DFT results

DFT (LDA) predicts that the barium thallium niobium oxide Ba₂TlNbO₆ (#148) (+0.8% uniaxial strain parallel to [0001]) (remark: doubtful) has a directional harmonic mean hole mass ⟨1/mh*⟩⁻¹ of 0.695 m_e.
PET-OMat-S (machine-learned potential) gives intermetallic NbAu (#123) an elastic stiffness c44 of 106.5 GPa, a polycrystalline Poisson's ratio ν (Hill average) of 0.324, a polycrystalline longitudinal sound velocity of 4.441 km s⁻¹, a polycrystalline transverse sound velocity of 2.268 km s⁻¹ and a Debye temperature ΘD from the average sound velocity of 290.1 K.
SevenNet-l3i5 (machine-learned potential) gives the sodium iron chromium oxide NaFeCr₂O₈ (#12) a volume per atom of 14.3 Å3/atom.
DFT-PBEsol predicts that tetragonal W₅Si₃ (ε_biax = -0.8% in the (110) plane) has a density of states within about 0.4 eV of the Fermi energy of 0.552 states/eV per atom, an E(ε) − E(0) of 2.984 meV atom⁻¹ and a mean in-plane stress σ∥ (positive = tensile) of -4.336 GPa.
r²SCAN+D3(BJ) predicts that SnTe2 (P63mc) has a calculated density of 6.531 g/cm³, a mean nearest-neighbor separation of 2.965 angstrom, an a-axis lattice constant of 4.154 angstrom, a lattice parameter c of 12.72 angstrom and a Sn-site bond length averaged over the 6 nearest neighbours of 2.967 angstrom.
WC predicts that intermetallic TaCu (#129) has a density of states within about 0.2 eV of the Fermi energy of 0.769 states/eV per atom and a mean Fermi speed of 4.515 10⁵ m/s.
DFT-r2SCAN predicts that Cs2InSb (P21/m) (-1% uniaxial strain along [010]) has a volume per atom of 49.4 Å3/atom.
DFT-PBEsol predicts that ordered Hg₀.₂₅Zn₀.₇₅Se₀.₁₂₅S₀.₁₂₅Te₀.₇₅ (#8) has a calculated direct gap Eg,dir of 0.182 eV.